Computed values

When Si [Ia3̄] ((001)-plane biaxial strain: -3%) is calculated with PBEsol, the strain-induced change in total energy is 20.50 meV per atom and the average in-plane stress (tensile positive) is -6.416 GPa.

When ZrTaC2 [P4mm] is calculated with optB88-vdW (remark: doubtful: it includes the strain energy of another functional's geometry), the E_form is -0.91 eV per atom.

We ran PBEsol on rutile NbO₂ and found that its density of electronic states g(E) within roughly 0.2 eV on either side of the Fermi level is 0.497 states/eV per atom.

We ran rVV10 on MgBi₂Te₄ [R3̄m] (remark: without LO-TO splitting) and found that its highest-frequency Γ mode without LO–TO splitting is 190 cm-1.

We ran PBEsol on BePb₃S₂Te₂ [R3m] and found that its conduction-band effective mass is 0.59 mₑ.

When Ge₃SiO₈ [P2/m] is calculated with r2SCAN, the Voigt–Reuss–Hill shear modulus is 164.6 GPa, the VRH Young's modulus is 409.4 GPa, the Poisson's ratio (Voigt–Reuss–Hill average) is 0.244, the isotropic aggregate VP is 9.165 km/s and the transverse sound velocity vt of the polycrystalline aggregate is 5.335 km/s.

When CdHgSeTe [Pm] (under uniaxial strain of +1.6% in the [001] direction, other dimensions fixed) is calculated with Stillinger-Weber (force field), the lowest zone-centre optic mode frequency (negative when imaginary) is 46.70 cm-1.

We ran HSE12s on CsOsF6 [R-3m] and found that its theoretical band-gap energy is 4.34 eV.

We ran MACE-MPA-0 (machine-learned potential) on NiGe [P213] and found that its lowest zone-centre optic mode frequency (negative when imaginary) is 91.88 cm-1.

When FeCo3Ni2Zn2N2 [Fmmm] is calculated with r2SCAN, the average volume per atom is 10.5 Å³/atom.

We ran HSE06 on Ga4Al2Sb5As [C222] and found that its E_form is 0.04 eV per atom.

We ran LAK on Rh3NiAl4 [P4/mmm] and found that its average volume per atom is 13.2 Å³/atom.

When Y₂Ag₂Ga [Cmmm] (fixed Y₂Cu₂Ga cell) is calculated with MACE-MPA-0 (machine-learned potential) (remark: without LO-TO splitting), the highest-frequency Γ mode without LO–TO splitting is 226 cm-1.

When Ag₄Ti₂SeSTe₄ [Cm] is calculated with PBEsol, the average volume per atom is 26.9 Å³/atom.

When CaZrH6 [Fm-3m] is calculated with HSE06, the lowest zone-centre optic mode frequency (negative when imaginary) is -453.8 cm-1.

When In₃BNP₃ [Cm] is calculated with LDA (remark: doubtful: it includes the strain energy of another functional's geometry), the E_form is 0.00 eV per atom.

We ran HSE06+D3(BJ) on Al₂InGaTe₂SeS [Cm] and found that its E_form is -0.57 eV per atom.

We ran BLYP+U on PuCl₃ [P6₃/m] and found that its net magnetic moment μ is 1.25 μB per atom.

We ran HSE06 on BaCu₂Si [R3̄m] and found that its elastic Debye temperature θD is 267.9 K.

When W8Al3C [P422] is calculated with rev-vdW-DF2 (remark: doubtful: it includes the strain energy of another functional's geometry), the mixing enthalpy with respect to I4/mcm W₂Al and I4/mcm W₂C is 63.77 meV per atom.

When W₃N₂ [R3̄m] is calculated with PBEsol, the average volume per atom is 11.2 Å³/atom.

When AgAlS2 [R-3m] is calculated with r2SCAN+D4, the theoretical Eg (direct) is 2.564 eV. In the lab, AgAlS2 (chalcopyrite, I-42d) shows a band gap of 3.13 eV.

When InSbS [P21/m] is calculated with vdW-DF2, the average volume per atom is 32.1 Å³/atom.

When Ge3Si2 [R-3m] is calculated with LDA, the lowest zone-centre optic mode frequency (negative when imaginary) is 54.27 cm-1.